{"formula": "interstitial hydrogen near the interface of SiO2 with Si0.5Ge0.5(001) pseudomorphically strained to Si", "case": "host a-SiO2, depth from interface 1: 1.8 Å, bonded neighbors: 1 Si at q = +1, 1 Si at q = -1", "xc": "DFT-HSE06", "remark": "one site in one model; this method missed its lab check", "vertical trap level above E_V of Si0.5Ge0.5, charge state 0 → -1 [eV]": 0.75, "Franck-Condon relaxation energy in charge state -1 after the vertical transition from 0 [eV]": 0.41, "vertical trap level above E_V of Si0.5Ge0.5, charge state -1 → 0 [eV]": -0.11, "Franck-Condon relaxation energy in charge state 0 after the vertical transition from -1 [eV]": 0.45, "ΔQ (0/-1) [amu^½ Å]": 4.4}
{"formula": "a Si vacancy near the interface of pseudomorphic Si0.5Ge0.5 on Si(001)", "case": "7.7 Å into the Si0.5Ge0.5 from interface 1, at a site bonded to 2 Ge + 2 Si", "xc": "DFT-HSE06", "remark": "one site in one model; this method missed its lab check", "vertical trap level above E_V of Si0.5Ge0.5, charge state -2 → -1 [eV]": 0.43, "Franck-Condon relaxation energy in charge state -1 after the vertical transition from -2 [eV]": 0.21, "ΔQ (-1/-2) [amu^½ Å]": 5.2}